DFT results

* AlTa3N6 (space group R-3): r2SCAN V/N 11.0 A^3/atom